Q: What does rev-vdW-DF2 give for parallel bilayer InSe with AbbA BccB stacking (at +4% biaxial strain, sites lettered from the bottom, anions in capitals) (remark: not checked against measurements; sensitive to the choice of valence shells)?
A: The perpendicular distance between facing atomic planes of neighbouring layers is 2.911 Å.